First-principles data

We ran PBE on Al$_2$AsP (R3m, No. 160) and found that its direction-averaged hole mass m$_h$ (harmonic mean) is 0.275 m₀.

We ran PBEsol on a free-standing 2D crystal of SnSSe (remark: doubtful) and found that its ionization energy is 5.57 eV.

When a sheet of ZrTe2 is calculated with PBE (remark: without LO-TO splitting), the highest-frequency Γ mode without LO–TO splitting is 211 cm⁻¹.

We ran r²SCAN+rVV10 on MoSn$_2$S$_6$ (C2/m, No. 12) and found that its magnetic moment is 0.19 μ_B/atom.

When Fe$_2$RuPd (Pmmm, No. 47) is calculated with PBEsol, the volumetric mass density is 10.50 g/cm3, the ⟨d$_{NN}$⟩ is 2.531 Å, the lattice parameter a is 2.630 Å, the unit cell dimension b is 3.627 Å, the unit cell dimension c is 5.291 Å and the average nearest-neighbor distance at the 12-coordinate Ru site is 2.584 Å.

When In$_2$SbAs (P$\bar{4}$m2, No. 115) is calculated with PBE, the ΔH$_f$ is -0.16 eV atom⁻¹.

We ran GFN1-xTB (tight binding) on GeSi$_2$N$_4$ (R3m, No. 160) (remark: doubtful) and found that its direction-averaged hole mass m$_h$ (harmonic mean) is 3.005 m₀.

We ran PBEsol on Sn$_3$GeO$_8$ (Pmmm, No. 47) and found that its direction-averaged hole mass m$_h$ (harmonic mean) is 1.506 m₀.